| crystal | symmetry | theory | result |
|---|---|---|---|
| MnSb2O6 | P321 | r2SCAN+U | bulk modulus B 159 GPa |
| Ca6HfS8 | Fm-3m | HSE06 | calculated Eg (direct) 3.29 eV |